{"compound": "Au3 Bi3 Sn1", "system": "(10-11)-oriented slab, approximately 14 Å thick, indexed in the unit cell of the ordered structure", "method": "optB88-vdW", "work function [eV]": 4.19}
{"compound": "(1 0 0) Ca3 Hf2 N6 Ta1 surface", "space_group": "C2/m", "system": "d_slab = 20.8 Å", "method": "HSE06 hybrid DFT", "remark": "doubtful", "work function [eV]": 1.48}
{"compound": "Ni5 Ti1", "system": "(010)-oriented slab, approximately 10 Å thick", "method": "optB86b-vdW", "work function [eV]": 4.82}
{"compound": "(0 0 1) N3 Ti2 Zr2 surface", "space_group": "C2/m", "system": "d_slab = 15.3 Å", "method": "HSE06 hybrid DFT", "work function [eV]": 3.46}
{"compound": "Ba1 Cu1 Se3 Sn1", "system": "(001)-oriented slab, ~9 Å thick, indexed on the ordered crystal's axes, outermost Se replaced by Te", "method": "N12-SX", "remark": "doubtful", "work function [eV]": 4.76}
{"compound": "(1 1 0) Al1 Rh2 Ta1 surface", "space_group": "P4/mmm", "system": "d_slab = 8.1 Å", "method": "HSE06 hybrid DFT", "work function [eV]": 4.61}
{"compound": "NpFe2Si2", "space_group": "I4/mmm", "system": "(100) surface, 3.9 Å film", "method": "GGA-PBEsol", "work function [eV]": 4.40}
{"compound": "Sc5GeTe4", "space_group": "I4/m", "system": "(100) surface, 9.1 Å film", "method": "HSE12s+SOC", "work function [eV]": 3.14}
{"compound": "LaCuNiGe2", "space_group": "P4/nmm", "system": "(100) surface, 4.2 Å film", "method": "r2SCAN meta-GGA", "work function [eV]": 2.95}
{"compound": "Hf2TaMoSi2", "space_group": "Pmc21", "system": "(110) surface, 9.7 Å film", "method": "vdW-DF-cx", "work function [eV]": 2.85}
{"compound": "URuB4", "space_group": "Cmmm", "system": "(010) surface, 14.0 Å film", "method": "HSE06 hybrid DFT", "work function [eV]": 3.29}
{"compound": "Ca3WN3", "space_group": "P63/m", "system": "(0001) surface, 5.0 Å film", "method": "r2SCAN meta-GGA", "work function [eV]": 2.81}